Calculated properties

[HSE06] GeMo3O8 (space group P63mc, #186): volume = 11 Å³/atom
[r2SCAN] ZrSiS4 (space group C2/m, #12): volume = 24 Å³/atom
[r2SCAN+rVV10] Au2La8CsGe2As5Te2 (space group R-3m, #166): volume = 30 Å³/atom
[r2SCAN+rVV10] RbScOCN2 (space group P4/nmm, #129): volume = 18 Å³/atom
[LAK] Sr32Mg15SiP32 (space group Cm): volume = 27 Å³/atom
[r2SCAN] VUNaO6 (space group P21/c, #14): volume = 14 Å³/atom
[r2SCAN] Ir8In7K15O30 (space group C2/m, #12): volume = 14 Å³/atom
[r2SCAN+rVV10] CsTa16Te3Se5 (space group Cm): volume = 24 Å³/atom